Computed values

[HSE06 hybrid DFT] C18H13NO4 [P-1]: calculated minimum vertical gap between the valence and conduction bands = 3.69 eV, bandgap calculated with spin–orbit coupling (SOC) = 3.65 eV
[HSE06 hybrid DFT] Fr₄ZnAs₂ [R3̄m, rhombohedral]: calculated band gap = 0.9 eV